Calculations on MnGa2Br8 (C2/m, No. 12) with r2SCAN+U+rVV10 yield an elastic constant C46 of -1.5 GPa.